When Ba$_2$Sn$_2$Sb$_2$As (C2/m) is calculated with r2SCAN+rVV10, the interband ε$_2$ at 0.5 eV is 13, the interband ε$_2$ at 0.75 eV is 9.6, the interband ε$_2$ at 1 eV is 14, the interband ε$_2$ at 1.25 eV is 13, the interband ε$_2$ at 1.5 eV is 15 and the interband ε$_2$ at 2 eV is 11.